Relaxed structures from a DFT study of interstitial O near the interface of amorphous SiO2 on amorphous InGaZnO4 (model 2)

They can include metastable forms and reference structures, such as a clean host or a free molecule. Learned potentials proposed many of the starting structures, and made any amorphous part.

A periodic cell (Ga20In20O151Si35Zn20, charge -2), relaxed in r2SCAN:
246
Lattice="11 0 0 0 11 0 0 0 26.7144" pbc="T T T"
O 6.987 1.32 0.013
In 8.434 5.816 0.049
Zn 8.975 0.971 0.147
O 7.427 3.848 0.218
O 3.456 9.006 0.163
Zn 10.493 3.404 0.542
O 6.748 6.933 0.824
O 9.865 10.432 0.884
O 9.86 7.552 1.007
O 6.962 9.535 1.02
Ga 2.597 10.544 1.146
Zn 6.12 0.304 1.445
Zn 2.748 7.59 1.378
O 9.435 2.223 1.648
Zn 2.119 2.745 1.605
O 3.746 5.992 1.652
Zn 0.07 6.192 1.684
O 1.41 9.217 1.784
O 0.757 4.22 1.913
O 4.29 10.887 1.871
O 1.615 0.934 2.027
O 8.997 5.169 1.995
In 5.651 5.818 2.246
In 8.793 9.101 2.175
Zn 10.617 0.745 2.386
In 7.777 3.243 2.452
O 5.779 3.8 2.522
O 1.449 6.868 2.91
O 6.641 1.448 3.057
O 3.03 3.15 3.242
In 2.749 5.251 3.376
O 9.107 10.774 3.45
Ga 1.51 8.62 3.626
Ga 4.58 10.152 3.604
Zn 4.897 2.51 3.719
Ga 8.703 5.977 3.681
O 8.513 7.823 3.733
O 3.413 8.72 3.677
In 10.933 3.826 3.89
O 6.878 5.765 3.918
O 6.396 9.9 3.892
Zn 2.114 1.296 4.063
O 0.25 1.81 4.183
Ga 7.504 0.384 4.298
O 8.859 3.757 4.267
O 3.921 0.677 4.44
O 10.402 5.861 4.402
O 4.308 6.226 4.471
O 0.798 10.008 4.617
Zn 7.151 8.427 5.015
Zn 10.214 0.287 5.071
O 1.637 4.661 5.213
Ga 5.74 5.303 5.342
Ga 3.626 7.736 5.428
O 4.675 3.656 5.532
O 8.538 1.243 5.601
O 1.7 7.805 5.575
O 4.764 9.14 5.961
Ga 2.908 3.627 6.124
In 0.335 6.277 6.188
O 8.18 9.583 6.21
O 2.417 1.83 6.337
In 8.877 3.229 6.322
O 6.58 6.914 6.279
O 6.041 1.031 6.415
Ga 1.016 9.532 6.449
In 4.147 0.199 6.509
O 6.992 4.366 6.48
O 10.927 0.049 6.923
O 3.903 6.776 7.078
Zn 7.705 0.38 7.248
Zn 6.022 2.793 7.217
O 9.492 5.38 7.162
O 10.807 3.066 7.277
Ga 0.858 1.553 7.372
Ga 7.687 5.901 7.395
Zn 5.445 7.992 7.443
O 2.534 10.018 7.35
O 10.842 8.364 7.51
Ga 9.037 8.912 7.629
O 2.896 4.128 7.894
O 8.024 2.315 8.101
O 1.05 6.081 8.255
Ga 2.964 5.949 8.374
Zn 10.825 4.534 8.548
O 8.214 7.487 8.481
O 4.298 0.684 8.66
O 8.341 10.203 8.838
Zn 3.289 2.513 8.896
O 5.418 3.107 9.043
O 1.547 1.557 9.09
O 7.167 5.318 9.149
O 5.36 8.805 9.116
In 3.471 9.764 9.181
Ga 0.638 7.842 9.254
O 2.535 7.794 9.608
Ga 8.553 2.747 9.772
O 4.115 5.769 9.862
Ga 8.712 6.219 9.866
Ga 5.622 4.686 9.95
Zn 9.836 10.631 10.01
O 0.47 9.605 10.083
O 9.484 4.414 10.152
O 9.884 1.559 10.265
O 10.349 7.074 10.322
In 7.057 8.992 10.254
In 5.276 1.37 10.404
Ga 0.624 2.051 10.561
O 3.674 2.651 10.876
O 1.03 3.826 10.966
O 7.327 2.215 11.1
Ga 3.654 7.126 11.143
O 3.467 10.613 11.098
O 7.877 7.175 11.233
O 6.104 10.658 11.334
O 8.746 9.778 11.545
Ga 2.75 3.934 11.69
O 5.849 4.776 11.805
In 1.552 10.137 11.774
Zn 10.577 4.753 11.906
O 5.263 7.871 11.906
O 0.882 1.119 12.123
O 2.945 5.718 12.27
In 9.65 7.992 12.279
O 2.683 8.297 12.335
In 7.695 0.468 12.378
Zn 6.889 3.418 12.677
In 4.42 9.684 12.737
In 6.667 6.456 12.782
O 10.733 6.331 12.937
Zn 1.441 7.058 13.174
O 0.284 9.097 13.349
O 6.217 1.832 13.499
O 2.656 3.427 13.476
O 8.069 4.76 13.535
O 10.343 3.488 13.627
O 2.429 10.539 13.838
O 8.984 0.756 13.873
In 0.973 2.143 13.886
O 8.139 7.615 13.876
O 5.565 10.471 14.245
In 3.494 5.122 14.258
O 5.3 6.249 14.466
Si 1.136 9.886 14.516
Si 9.17 4.124 14.568
Si 5.626 0.995 14.761
O 0.167 0.091 15.049
O 2.173 6.518 15.088
Si 9.528 0.018 15.163
O 4.182 1.579 15.237
O 8.287 3.066 15.438
Si 8.163 8.146 15.395
O 8.948 9.541 15.38
O 4.03 8.253 15.678
O 1.64 2.478 15.754
O 9.847 5.042 15.752
Si 5.307 7.262 15.761
O 1.443 8.938 15.789
O 6.61 8.17 15.887
O 6.606 1.161 16.065
Si 3.173 2.437 16.133
Si 2.515 7.774 16.061
O 3.867 4.018 16.173
O 9.201 0.831 16.515
Si 7.987 1.887 16.491
O 8.904 7.283 16.531
O 5.1 6.243 17.009
Si 9.396 5.859 17.074
Si 4.644 4.76 17.442
O 2.516 7.46 17.635
O 3.196 1.952 17.669
O 5.906 3.89 17.862
O 8.204 5.112 17.877
O 7.984 2.456 18.003
O 10.556 6.14 18.17
O 0.774 0.773 18.401
Si 7.397 3.863 18.498
O 3.633 4.834 18.674
Si 2.049 1.757 18.782
Si 2.556 7.899 19.187
O 9.89 9.751 19.24
O 1.433 3.176 19.254
O 2.965 9.445 19.393
Si 10.867 0.04 19.546
Si 10.854 6.524 19.722
O 1.116 7.523 19.791
O 2.915 1.052 19.966
O 3.629 7.049 20.027
O 7.386 3.906 20.103
Si 3.802 5.459 20.166
O 9.925 1.123 20.319
O 9.684 7.405 20.435
O 0.143 5.125 20.506
Si 2.565 10.57 20.503
Si 9.302 8.976 20.593
O 0.968 10.502 20.619
Si 1.281 3.969 20.659
O 5.277 5.285 20.722
O 7.712 9.042 20.945
O 2.669 4.727 21.048
Si 6.498 4.447 21.347
O 7.766 0.528 21.843
Si 9.391 0.585 21.767
O 1 2.823 21.756
O 9.833 9.978 21.809
O 3.209 10.345 21.933
O 5.832 3.208 22.129
O 7.365 5.432 22.247
Si 7.257 9.999 22.214
O 5.674 9.789 22.308
O 10.039 1.511 22.911
Si 4.407 10.52 22.988
O 4.849 1.043 23.224
Si 0.47 2.245 23.168
O 8.746 7.456 23.318
O 9.675 5.081 23.378
Si 5.305 2.555 23.497
Si 8.274 5.909 23.5
O 7.88 9.79 23.701
O 1.406 1.2 23.987
O 3.955 3.282 24.077
O 0.475 3.488 24.171
O 1.022 6.002 24.288
Si 8.855 8.676 24.391
O 3.91 9.87 24.363
Si 10.827 4.918 24.478
O 6.496 2.7 24.577
O 3.283 7.329 24.828
O 10.336 9.107 24.778
O 7.562 5.682 24.89
Si 2.153 6.318 25.413
Si 4.022 8.657 25.426
Si 1.237 1.228 25.627
Si 3.531 3.451 25.632
O 5.602 8.386 25.588
O 2.865 4.901 25.833
O 8.13 8.23 25.789
O 10.28 4.91 26.014
O 10.79 1.756 26.105
O 2.392 2.365 26.199
Si 6.463 2.795 26.213
O 1.628 10.784 26.216
O 4.852 3.106 26.519
O 1.396 7.019 26.66
Si 6.773 8.327 26.677
In 0.131 8.974 26.687

A periodic cell (Ga20In20O151Si35Zn20, charge -1, net moment 1 μB), relaxed in r2SCAN:
246
Lattice="11 0 0 0 11 0 0 0 26.7144" pbc="T T T"
In 8.193 5.554 0.018
O 3.478 9.001 0.081
In 10.992 9.06 0.109
Zn 9.166 1.217 0.21
O 7.251 1.355 0.172
O 4.973 1.804 0.608
Zn 10.871 3.608 0.606
O 7.133 3.791 0.609
O 6.667 6.863 0.73
Zn 5.965 0.169 0.944
O 6.83 9.456 0.908
O 9.866 10.612 1.024
Ga 2.639 10.492 1.079
Zn 2.632 7.542 1.208
O 9.833 7.875 1.432
Zn 3.225 2.277 1.489
O 3.925 6.222 1.677
O 9.716 2.485 1.839
O 1.477 9.243 1.809
O 4.359 10.706 1.838
O 0.859 4.508 2.046
O 8.956 5.317 2.019
O 1.896 0.963 2.082
Zn 10.773 6.4 2.243
In 8.532 9.235 2.306
Zn 10.759 0.761 2.364
In 7.938 3.377 2.581
In 5.695 6.6 2.59
O 1.519 6.914 2.944
O 3.495 3.292 3.055
In 2.767 5.224 3.137
O 6.65 1.982 3.426
O 7.445 7.613 3.446
O 8.979 10.828 3.549
Ga 1.641 8.626 3.619
Ga 4.649 10.164 3.559
In 0.056 3.57 3.694
O 6.743 5.036 3.658
Ga 8.488 5.979 3.764
O 3.542 8.717 3.778
O 6.445 10.142 3.83
Zn 4.882 2.412 4.077
Zn 2.048 0.878 4.163
O 0.267 1.611 4.163
Ga 7.427 0.632 4.45
O 9.16 4.032 4.379
O 4.42 6.213 4.425
O 10.066 6.677 4.396
O 3.951 0.61 4.492
O 0.985 10.045 4.617
Zn 10.181 0.132 5.093
O 1.537 4.615 5.071
Zn 6.91 8.622 5.137
Ga 5.742 5.133 5.327
Ga 3.704 7.68 5.456
O 1.774 7.773 5.587
O 8.691 1.319 5.67
O 4.599 3.625 5.654
O 5.024 8.998 5.982
Ga 2.772 3.612 6.116
In 0.257 6.301 6.068
O 8.296 9.547 6.13
O 6.641 6.723 6.153
O 6.205 0.954 6.274
O 2.404 1.787 6.287
In 9.046 3.244 6.386
O 7.065 4.221 6.416
In 4.321 0.069 6.524
Ga 1.109 9.469 6.457
O 0.001 10.962 6.917
O 3.97 6.663 7.048
O 9.565 5.299 7.136
Zn 7.891 0.375 7.288
Zn 6.16 2.687 7.261
Ga 7.744 5.785 7.328
O 2.695 9.897 7.284
Ga 0.916 1.467 7.396
O 10.896 2.994 7.404
Zn 5.555 7.745 7.496
O 10.877 8.322 7.465
Ga 9.068 8.827 7.585
O 2.799 4.092 7.892
O 8.06 2.269 8.133
O 1.067 6.087 8.182
Ga 2.962 5.922 8.36
O 8.218 7.393 8.375
O 4.429 0.605 8.606
Zn 10.975 4.506 8.613
Zn 3.347 2.483 8.85
O 8.387 10.116 8.803
O 5.413 3.055 9.005
O 1.668 1.418 9.087
O 7.193 5.239 9.081
O 5.416 8.708 9.081
Ga 0.662 7.798 9.215
In 3.543 9.699 9.177
O 2.573 7.736 9.566
Ga 8.612 2.694 9.805
O 4.147 5.722 9.824
Ga 8.721 6.166 9.82
Ga 5.652 4.637 9.916
O 0.506 9.556 10.044
Zn 9.855 10.569 10.016
O 9.505 4.377 10.149
O 9.961 1.5 10.201
O 10.341 7.052 10.256
In 7.065 8.95 10.273
In 5.295 1.332 10.418
Ga 0.702 1.981 10.517
O 3.694 2.61 10.842
O 1.055 3.787 10.871
O 7.365 2.151 11.104
Ga 3.688 7.068 11.127
O 3.5 10.567 11.072
O 7.885 7.12 11.184
O 6.113 10.612 11.315
O 8.75 9.733 11.53
Ga 2.761 3.892 11.657
In 1.575 10.092 11.743
O 5.903 4.726 11.756
Zn 10.593 4.671 11.899
O 5.289 7.837 11.884
O 0.921 1.08 12.1
O 2.98 5.666 12.245
In 9.668 7.935 12.245
O 2.702 8.246 12.296
In 7.666 0.398 12.421
Zn 6.929 3.378 12.671
In 6.688 6.405 12.764
In 4.412 9.627 12.754
O 10.769 6.281 12.873
Zn 1.467 7.011 13.16
O 0.297 9.053 13.303
O 2.64 3.38 13.433
O 6.202 1.816 13.489
O 8.088 4.725 13.532
O 10.357 3.455 13.617
O 8.159 7.578 13.832
O 2.445 10.474 13.811
O 8.999 0.724 13.86
In 0.972 2.091 13.878
O 5.61 10.451 14.204
In 3.487 5.053 14.257
O 5.296 6.19 14.423
Si 1.139 9.833 14.486
Si 9.187 4.091 14.574
Si 5.63 0.969 14.758
O 0.176 0.045 15.018
O 2.173 6.462 15.073
O 4.174 1.51 15.241
Si 9.535 10.978 15.153
O 8.952 9.498 15.348
O 8.309 3.028 15.439
Si 8.16 8.105 15.357
O 4.024 8.204 15.619
O 1.65 2.449 15.732
Si 5.302 7.212 15.715
O 9.86 5.013 15.753
O 6.596 8.134 15.812
O 1.434 8.879 15.752
Si 2.517 7.727 16.043
O 6.615 1.139 16.053
Si 3.176 2.385 16.139
O 3.893 3.956 16.158
O 9.205 0.788 16.505
Si 7.998 1.856 16.499
O 8.862 7.232 16.503
O 5.097 6.199 16.967
Si 9.397 5.833 17.076
Si 4.654 4.719 17.432
O 2.537 7.454 17.621
O 3.174 1.913 17.675
O 5.924 3.874 17.875
O 8.238 5.063 17.906
O 7.986 2.419 18.013
O 10.553 6.181 18.154
O 0.737 0.764 18.403
Si 7.409 3.828 18.53
O 3.623 4.794 18.644
Si 2.018 1.738 18.787
O 1.403 3.163 19.24
Si 2.589 7.868 19.184
O 9.829 9.777 19.264
O 2.993 9.412 19.412
Si 10.844 0.034 19.561
Si 10.847 6.532 19.718
O 1.155 7.471 19.794
O 2.874 1.029 19.974
O 3.687 7.008 19.986
O 7.38 3.87 20.137
Si 3.778 5.411 20.144
O 9.957 1.128 20.382
O 9.7 7.43 20.446
O 0.073 5.109 20.479
Si 2.548 10.538 20.505
Si 1.226 3.971 20.634
Si 9.29 8.99 20.629
O 0.952 10.43 20.588
O 5.205 5.114 20.753
O 2.596 4.756 21.011
O 7.703 9.053 20.995
Si 6.518 4.453 21.39
Si 9.431 0.588 21.833
O 0.971 2.841 21.75
O 7.811 0.544 21.93
O 9.842 9.971 21.857
O 3.163 10.342 21.956
O 7.326 5.61 22.144
Si 7.25 10.029 22.248
O 5.656 9.952 22.291
O 6.06 3.283 22.387
O 10.076 1.518 22.978
Si 4.372 10.653 22.967
O 4.681 1.213 23.145
Si 0.483 2.313 23.191
O 9.513 4.937 23.367
O 8.839 7.394 23.405
Si 8.2 5.897 23.477
Si 5.248 2.642 23.621
O 7.819 9.702 23.733
O 1.449 1.314 24.026
O 3.92 3.51 24.041
O 0.494 3.596 24.158
O 0.727 6.188 24.199
Si 8.863 8.657 24.426
O 3.985 10.019 24.388
Si 10.692 4.953 24.454
O 3.097 7.51 24.631
O 7.416 5.593 24.827
O 6.229 2.529 24.895
O 10.276 9.22 24.883
Si 1.913 6.566 25.239
Si 3.993 8.697 25.314
O 5.56 8.285 25.452
Si 3.434 3.799 25.562
Si 1.343 1.386 25.663
O 2.571 5.142 25.696
O 8.151 8.121 25.808
O 10.148 4.921 26.002
O 10.917 1.942 26.206
O 2.491 2.54 26.169
O 1.682 10.929 26.243
Si 6.146 2.725 26.534
O 4.747 3.862 26.505
O 1.25 7.271 26.529
Si 6.724 8.218 26.557

A periodic cell (Ga20In20O151Si35Zn20), relaxed in r2SCAN:
246
Lattice="11 0 0 0 11 0 0 0 26.7144" pbc="T T T"
In 8.323 5.625 0.025
In 10.999 9.012 0.089
O 7.245 1.164 0.239
O 4.465 3.84 0.151
O 3.547 9.042 0.179
Zn 9.224 1.113 0.252
O 4.973 2.457 0.374
O 7.322 3.746 0.513
Zn 10.874 3.531 0.621
O 6.691 6.796 0.72
O 6.871 9.361 0.997
Ga 2.58 10.48 1.077
O 9.876 10.521 1.086
Zn 2.647 7.548 1.25
O 9.831 7.756 1.357
Zn 6.209 0.105 1.508
Zn 3.248 2.067 1.702
O 3.943 6.213 1.657
O 4.28 0.119 1.803
O 9.694 2.418 1.828
O 1.452 9.202 1.812
O 8.973 5.294 2.049
O 1.773 0.894 2.127
O 0.865 4.453 2.055
Zn 10.812 6.34 2.227
In 8.61 9.135 2.319
Zn 10.727 0.722 2.434
In 7.979 3.392 2.607
In 5.714 6.593 2.576
O 1.532 6.882 2.948
O 3.535 3.276 3.094
In 2.79 5.197 3.111
O 6.631 1.936 3.298
O 7.452 7.612 3.465
Ga 4.508 10.257 3.498
Ga 1.599 8.604 3.631
O 6.334 10.236 3.631
O 8.919 10.769 3.574
O 6.75 5.027 3.653
O 3.513 8.751 3.693
In 0.089 3.581 3.753
Ga 8.506 5.973 3.794
Zn 4.918 2.418 4.145
O 0.2 1.618 4.216
Zn 1.967 0.876 4.287
O 9.173 4.047 4.391
O 4.427 6.233 4.396
O 10.078 6.708 4.393
O 3.89 0.648 4.523
Ga 7.384 0.631 4.453
O 0.932 10.038 4.615
Zn 10.116 0.112 5.127
O 1.548 4.632 5.068
Zn 6.875 8.647 5.088
Ga 5.739 5.158 5.33
Ga 3.702 7.694 5.42
O 8.657 1.352 5.645
O 1.78 7.793 5.554
O 4.601 3.647 5.677
O 5.03 9.015 5.903
Ga 2.765 3.633 6.131
In 0.245 6.327 6.087
O 6.633 6.735 6.138
O 8.242 9.575 6.105
O 6.188 0.975 6.189
O 2.358 1.815 6.28
In 9.044 3.261 6.406
O 7.066 4.233 6.398
In 4.327 0.059 6.53
Ga 1.091 9.483 6.461
O 10.986 10.978 6.922
O 3.962 6.69 7.017
O 9.555 5.317 7.125
Zn 7.877 0.407 7.289
Zn 6.147 2.713 7.257
Ga 7.737 5.801 7.322
O 2.695 9.892 7.261
Ga 0.891 1.488 7.416
O 10.883 3.02 7.424
O 10.848 8.332 7.431
Zn 5.55 7.763 7.472
Ga 9.03 8.844 7.564
O 2.792 4.126 7.896
O 8.034 2.276 8.125
O 1.057 6.11 8.165
Ga 2.96 5.967 8.353
O 8.194 7.409 8.358
O 4.43 0.623 8.582
Zn 10.988 4.523 8.653
O 8.37 10.134 8.777
Zn 3.336 2.517 8.86
O 5.397 3.072 8.995
O 5.411 8.761 9.028
O 1.671 1.433 9.088
O 7.187 5.244 9.064
Ga 0.644 7.817 9.207
In 3.524 9.719 9.176
O 2.561 7.748 9.542
Ga 8.598 2.701 9.805
O 4.16 5.762 9.802
Ga 8.706 6.175 9.815
Ga 5.646 4.654 9.912
O 0.496 9.575 10.02
Zn 9.829 10.574 10.011
O 9.488 4.385 10.147
O 9.958 1.508 10.16
O 10.323 7.067 10.234
In 7.03 8.952 10.278
In 5.284 1.352 10.416
Ga 0.69 1.992 10.515
O 3.688 2.637 10.841
O 1.039 3.807 10.842
O 7.352 2.156 11.096
Ga 3.682 7.079 11.124
O 3.477 10.592 11.059
O 7.87 7.126 11.175
O 6.088 10.625 11.298
O 8.725 9.739 11.514
Ga 2.737 3.907 11.659
O 5.904 4.741 11.744
In 1.553 10.108 11.735
Zn 10.575 4.671 11.91
O 5.289 7.865 11.854
O 0.902 1.097 12.097
O 2.979 5.679 12.236
In 9.65 7.946 12.242
O 2.693 8.26 12.276
In 7.628 0.395 12.432
Zn 6.925 3.392 12.667
In 4.389 9.644 12.748
In 6.676 6.418 12.764
O 10.765 6.297 12.853
Zn 1.458 7.032 13.163
O 0.29 9.063 13.292
O 2.601 3.404 13.431
O 6.185 1.837 13.481
O 8.075 4.737 13.537
O 10.339 3.464 13.613
O 8.151 7.587 13.826
O 2.435 10.483 13.798
O 8.977 0.716 13.854
In 0.95 2.097 13.888
O 5.608 10.471 14.178
In 3.463 5.068 14.264
O 5.272 6.216 14.408
Si 1.129 9.847 14.479
Si 9.173 4.1 14.58
Si 5.617 0.986 14.749
O 0.164 0.063 15
O 2.161 6.487 15.079
Si 9.522 10.978 15.149
O 4.159 1.523 15.229
O 8.966 9.488 15.349
O 8.3 3.031 15.44
Si 8.15 8.107 15.357
O 4.011 8.23 15.614
O 1.641 2.459 15.737
Si 5.287 7.234 15.705
O 1.419 8.9 15.749
O 9.851 5.018 15.758
O 6.582 8.155 15.794
O 6.6 1.145 16.044
Si 3.167 2.395 16.14
Si 2.507 7.754 16.05
O 3.881 3.969 16.16
O 9.191 0.787 16.5
Si 7.985 1.856 16.497
O 8.826 7.22 16.508
O 5.083 6.217 16.953
Si 9.39 5.834 17.085
Si 4.652 4.736 17.427
O 2.535 7.502 17.633
O 3.174 1.917 17.673
O 5.927 3.893 17.858
O 8.254 5.052 17.935
O 7.968 2.41 18.014
O 10.551 6.202 18.154
O 0.741 0.77 18.423
Si 7.401 3.821 18.532
O 3.637 4.809 18.654
Si 2.023 1.749 18.79
O 1.407 3.176 19.236
Si 2.582 7.896 19.202
O 9.85 9.778 19.283
O 2.988 9.435 19.466
Si 10.847 0.048 19.583
Si 10.845 6.546 19.718
O 1.145 7.496 19.802
O 2.884 1.058 19.984
O 3.674 7.023 19.998
O 7.347 3.845 20.142
Si 3.784 5.429 20.153
O 9.929 1.133 20.386
O 0.084 5.122 20.48
O 9.694 7.432 20.458
Si 2.55 10.578 20.541
Si 1.233 3.982 20.63
Si 9.29 8.993 20.636
O 0.953 10.483 20.637
O 5.213 5.159 20.778
O 2.61 4.752 21.021
O 7.699 9.055 20.998
Si 6.511 4.454 21.395
O 0.972 2.845 21.747
Si 9.408 0.596 21.837
O 9.826 9.98 21.872
O 7.788 0.542 21.958
O 3.169 10.424 22
O 7.365 5.563 22.169
O 5.647 9.931 22.321
Si 7.242 10.016 22.256
O 6.006 3.295 22.396
O 10.051 1.542 22.977
Si 4.385 10.641 23.021
Si 0.479 2.297 23.175
O 4.764 1.18 23.295
O 9.577 4.92 23.378
O 8.868 7.375 23.409
Si 8.252 5.868 23.485
Si 5.319 2.632 23.677
O 7.809 9.678 23.742
O 1.416 1.253 24.003
O 4.021 3.46 24.236
O 0.559 3.566 24.171
O 0.786 6.169 24.215
Si 8.864 8.642 24.423
O 3.962 9.989 24.426
Si 10.755 4.927 24.463
O 3.154 7.475 24.745
O 6.42 2.598 24.876
O 7.495 5.567 24.852
O 10.27 9.225 24.883
Si 1.942 6.538 25.287
Si 4.025 8.702 25.391
O 5.585 8.292 25.502
Si 1.278 1.288 25.634
Si 3.305 3.692 25.654
O 2.546 5.084 25.758
O 8.168 8.101 25.816
O 10.231 4.892 26.019
O 10.861 1.877 26.166
O 2.428 2.405 26.19
O 1.599 10.832 26.234
Si 6.56 2.555 26.475
O 1.273 7.248 26.565
Si 6.754 8.189 26.594

A periodic cell (Ga20In20O151Si35Zn20), relaxed in r2SCAN:
246
Lattice="11 0 0 0 11 0 0 0 26.7144" pbc="T T T"
O 7.023 1.453 0.032
In 8.415 5.85 0.046
In 0.055 9.041 0.056
Zn 9.013 1.116 0.202
O 3.529 9.056 0.157
O 7.299 3.974 0.441
Zn 10.674 3.506 0.56
O 6.721 6.958 0.736
O 6.863 9.527 0.957
O 9.776 10.526 1.003
Ga 2.6 10.539 1.118
Zn 6.072 0.292 1.22
Zn 2.705 7.569 1.249
O 9.795 7.741 1.222
O 9.535 2.378 1.745
Zn 2.251 2.616 1.675
O 3.986 6.222 1.711
O 4.29 0.006 1.832
O 1.473 9.194 1.821
O 0.923 4.161 1.969
O 1.654 0.867 2.145
O 9.069 5.334 2.058
Zn 10.777 6.445 2.247
In 8.572 9.125 2.252
Zn 10.578 0.711 2.418
In 7.945 3.491 2.484
In 5.758 6.659 2.592
O 6.935 1.22 2.89
O 1.503 6.845 2.933
O 6.184 2.489 3.042
O 3.251 3.286 3.133
In 2.85 5.283 3.229
O 7.524 7.591 3.458
Ga 4.566 10.197 3.478
Ga 1.622 8.593 3.641
O 9.018 10.606 3.62
O 6.766 5.081 3.657
O 3.522 8.71 3.744
In 0.09 3.63 3.799
Ga 8.525 5.959 3.823
O 6.317 9.954 3.905
Zn 4.589 2.359 4.138
Zn 1.927 0.848 4.244
O 0.152 1.643 4.191
O 9.137 4.023 4.358
O 4.44 6.241 4.435
O 10.107 6.686 4.397
Ga 7.437 0.336 4.538
O 3.857 0.558 4.527
O 0.955 10.027 4.634
Zn 10.172 0.131 5.136
O 1.496 4.676 5.127
Zn 6.843 8.506 5.184
Ga 5.731 5.108 5.319
Ga 3.684 7.677 5.488
O 8.632 1.287 5.63
O 1.765 7.774 5.566
O 4.529 3.647 5.655
In 0.225 6.33 6.125
O 4.971 8.94 6.073
O 6.171 0.94 6.188
O 2.313 1.818 6.247
Ga 2.709 3.637 6.168
O 6.605 6.689 6.164
O 8.168 9.565 6.158
In 9.011 3.209 6.371
O 7.036 4.186 6.394
Ga 1.077 9.469 6.476
In 4.333 10.986 6.533
O 10.965 10.959 6.94
O 3.924 6.6 7.045
O 9.53 5.271 7.094
Zn 6.119 2.662 7.245
Zn 7.853 0.385 7.326
Ga 7.724 5.752 7.33
O 2.65 9.905 7.304
Ga 0.883 1.467 7.418
O 10.847 2.982 7.409
O 10.828 8.316 7.44
Zn 5.5 7.661 7.565
Ga 9.009 8.832 7.588
O 2.727 4.089 7.941
O 8.02 2.251 8.12
O 1.018 6.09 8.195
O 8.193 7.367 8.348
Ga 2.917 5.929 8.397
O 4.438 0.587 8.587
Zn 10.958 4.486 8.632
O 8.351 10.105 8.818
Zn 3.331 2.481 8.869
O 5.378 3.05 8.982
O 1.659 1.416 9.09
O 7.171 5.216 9.073
O 5.379 8.682 9.111
Ga 0.628 7.806 9.228
In 3.516 9.696 9.192
O 2.543 7.722 9.553
Ga 8.587 2.687 9.798
O 4.145 5.736 9.822
Ga 8.691 6.163 9.821
Ga 5.628 4.621 9.918
O 0.484 9.564 10.035
Zn 9.817 10.563 10.039
O 9.482 4.372 10.136
O 9.949 1.498 10.163
O 10.3 7.066 10.249
In 7.014 8.94 10.322
In 5.273 1.329 10.425
Ga 0.681 1.984 10.518
O 3.691 2.629 10.847
O 1.039 3.795 10.85
O 7.34 2.144 11.089
Ga 3.691 7.073 11.137
O 3.48 10.586 11.068
O 7.859 7.113 11.182
O 6.083 10.617 11.326
O 8.718 9.731 11.545
Ga 2.739 3.901 11.662
O 5.893 4.726 11.748
In 1.554 10.105 11.739
Zn 10.579 4.67 11.902
O 5.288 7.854 11.895
O 0.899 1.091 12.099
O 2.973 5.675 12.242
In 9.649 7.937 12.252
O 2.693 8.259 12.276
In 7.625 0.394 12.45
Zn 6.925 3.383 12.663
In 6.68 6.399 12.775
In 4.384 9.639 12.772
O 10.769 6.291 12.854
Zn 1.458 7.031 13.166
O 0.296 9.059 13.3
O 2.612 3.397 13.433
O 6.186 1.834 13.485
O 8.085 4.734 13.512
O 10.349 3.47 13.608
O 9 0.75 13.84
O 8.161 7.571 13.833
O 2.441 10.484 13.799
In 0.953 2.1 13.886
O 5.609 10.474 14.196
In 3.468 5.069 14.262
O 5.286 6.2 14.417
Si 1.134 9.849 14.481
Si 9.179 4.107 14.567
Si 5.618 0.991 14.76
O 0.171 0.067 14.998
Si 9.527 0 15.136
O 2.167 6.494 15.073
O 4.162 1.534 15.237
O 8.945 9.518 15.314
O 8.3 3.042 15.423
Si 8.167 8.117 15.354
O 4.028 8.228 15.593
O 1.64 2.466 15.735
O 9.849 5.035 15.74
Si 5.302 7.229 15.705
O 6.603 8.142 15.804
O 1.434 8.908 15.752
O 6.608 1.157 16.049
Si 2.523 7.76 16.04
Si 3.167 2.414 16.137
O 3.877 3.989 16.155
O 9.199 0.804 16.49
Si 7.993 1.873 16.489
O 8.891 7.268 16.504
O 5.095 6.225 16.959
Si 9.395 5.851 17.071
Si 4.648 4.748 17.429
O 2.561 7.509 17.619
O 3.18 1.963 17.676
O 5.91 3.884 17.86
O 8.21 5.093 17.872
O 7.987 2.444 17.998
O 10.546 6.159 18.166
O 0.762 0.798 18.41
Si 7.399 3.851 18.505
O 3.632 4.849 18.652
Si 2.032 1.786 18.793
Si 2.572 7.936 19.181
O 1.414 3.202 19.267
O 9.875 9.792 19.261
O 2.993 9.474 19.424
Si 10.869 0.066 19.566
Si 10.857 6.562 19.714
O 1.116 7.566 19.75
O 2.905 1.094 19.974
O 3.63 7.065 20.015
O 7.382 3.896 20.113
Si 3.809 5.476 20.146
O 9.947 1.156 20.355
O 9.689 7.439 20.439
O 0.158 5.173 20.514
Si 2.574 10.611 20.516
Si 9.3 9.007 20.611
O 0.976 10.516 20.627
Si 1.284 4.009 20.667
O 5.288 5.301 20.691
O 2.687 4.745 21.041
O 7.711 9.074 20.978
Si 6.503 4.483 21.346
Si 9.413 0.612 21.797
O 1.006 2.886 21.795
O 9.84 9.999 21.837
O 7.789 0.568 21.891
O 3.22 10.46 21.958
O 5.833 3.286 22.196
O 7.371 5.49 22.23
Si 7.262 10.043 22.236
O 5.675 9.889 22.345
O 10.062 1.532 22.95
Si 4.41 10.625 23.017
Si 0.482 2.285 23.192
O 4.868 1.134 23.339
O 9.658 5.048 23.381
O 8.821 7.454 23.353
Si 8.284 5.92 23.494
Si 5.297 2.663 23.57
O 7.88 9.786 23.722
O 1.416 1.241 24.03
O 3.942 3.381 24.161
O 0.477 3.504 24.236
O 0.989 6.028 24.279
Si 8.893 8.702 24.388
O 3.881 9.949 24.375
Si 10.806 4.935 24.488
O 6.468 2.877 24.677
O 3.267 7.372 24.812
O 10.341 9.184 24.84
O 7.568 5.68 24.889
Si 2.105 6.395 25.394
Si 4.024 8.701 25.382
O 5.614 8.416 25.469
Si 1.236 1.276 25.657
Si 3.495 3.541 25.706
O 8.176 8.226 25.795
O 2.8 4.982 25.92
O 10.246 4.952 26.03
O 10.803 1.816 26.183
O 2.393 2.397 26.26
Si 6.413 2.92 26.302
O 1.583 10.824 26.269
O 4.805 3.19 26.634
O 1.348 7.158 26.602
Si 6.761 8.329 26.572
